Computed values

## La3Tl4Ge (space group I4/mcm)
r2SCAN meta-GGA results
magnetization M: 0.0 μB/atom

## CsSnBrCl2 (space group P4/mbm)
r2SCAN+rVV10 results
hole effective mass in the heaviest direction: 0.18 m_e
energy separation to the next band at the valence band maximum: 1.89 eV
closest approach in energy of the next band to the lowest conduction band in the vicinity of the CBM: 0.40 eV
smallest energy separation to the next band among states near the valence band maximum: 1.77 eV
energy of the lowest opposite-spin conduction state above the conduction band minimum: 0.00 eV
absolute VBM offset between spin channels: 0.00 eV